{"formula": "Zr5NiZn4", "sg": "No. 123", "xc": "DFT (LDA)", "electronic DOS in a window of about ±0.2 eV centered on the Fermi energy [states/eV per atom]": 0.790}